First-principles data

Task: estimate the r2SCAN result for an As dangling bond (backed by one As, one Ga and one In) with Se in place of the As near the interface of Al2O3 on As-terminated In0.5Ga0.5As(001) (0.9 Å into the In0.5Ga0.5As from interface 1, the upper As-terminated (001) face of In0.5Ga0.5As against Al2O3) (remark: one site in one model; not checked against measurements).
Answer: passivation reaction energy (negative if exothermic) exchanging atoms with trigonal Se and grey As (Fermi level at mid-gap of In0.5Ga0.5As) -0.99 eV